Calculated properties

| Formula | Space group | Case | Method | Remark | Result |
|---|---|---|---|---|---|
| In$_{2}$GaAs$_{3}$ | I$\bar{4}$m2, no. 119 | point defect V$_{In}^{×}$, 30-atom supercell, elemental reference states | r²SCAN | doubtful: it includes the strain energy of another functional's geometry | E$_{form}$ 3.77 eV |
| (100) SnCd$_{2}$Te$_{3}$ surface | I4/mmm, no. 139 | d$_{slab}$ = 6.6 Å | PBE | - | D(E) averaged from about 0.2 eV below to about 0.2 eV above E$_{F}$ 0.388 states/eV per atom |
| VCrCSi | R3m | - | rSCAN | - | D(E) averaged from about 0.4 eV below to about 0.4 eV above E$_{F}$ 0.507 states/eV per atom; spin polarization near the Fermi level 2.07 %; largest atomic spin magnetic moment 2.438 Bohr magnetons |
| Mg4Ni3 | C2/m | (001) surface, 16.0 Å film | r²SCAN | - | mean nearest-neighbor separation 2.465 Å; film thickness t from the outermost nuclear positions 14.30 Å; shortest interatomic distance 2.211 Å |
| FePd (iron palladium) | R$\bar{3}$m, no. 166 | point defect Fe$_{Pd}^{×}$, cell size N$_{atoms}$ = 32 | PBE | - | mean radial displacement of the defect's first coordination shell (positive outward) -0.034 Å; maximum displacement of a host atom from its unrelaxed position 0.051 Å |
| Janus SnSSe | - | ultrathin sheet, 3-layer | SevenNet-0+D3(BJ) (machine-learned potential) | - | cleavage energy 0.33 J/m2 |
| Ru (ruthenium) | Fm$\bar{3}$m, no. 225 | (311) slab, d$_{slab}$ = 9.2 Å | PBE | - | mean nearest-neighbor separation 2.595 Å; film thickness t from the outermost nuclear positions 7.743 Å; shortest interatomic distance 2.560 Å |
| Fe$_{2}$Ni$_{2}$AuCu | Pm, no. 6 | point defect V$_{Au}^{×}$, cell size N$_{atoms}$ = 36 | r2SCAN+rVV10 | doubtful | net spin magnetization integrated over the cell 43.87 Bohr magnetons |
| GeSSe | P21/m | sheet, 2 layers | PBE+D3(BJ) | - | vacuum work function 5.64 eV |
| (100) Pt$_{2}$GeSi surface | Pmn2$_{1}$, no. 31 | d$_{slab}$ = 3.6 Å | PBE | doubtful: it includes the strain energy of another functional's geometry | surface formation energy 0.80 J/m2 |
| In$_{2}$Ga$_{4}$PSb$_{5}$ | Pm, no. 6 | point defect Cd$_{In}$ (next to 4 Sb), 1 of 4 replaced | PBE | - | energy of substitution 0.35 eV |
| CdZnTe$_{2}$ | R3m, no. 160 | point defect Cd$_{Te}^{×}$ (next to 1 Cd and 3 Zn), cell size N$_{atoms}$ = 28 | HSE06 | doubtful: the k-mesh, or the interpolation on it, may be too coarse | computed widest band gap in the vicinity of the Fermi level 0.857 eV; computed highest occupied to lowest unoccupied eigenvalue gap 0.757 eV; net spin magnetization integrated over the cell 2 Bohr magnetons; largest atomic spin magnetic moment 0.156 Bohr magnetons |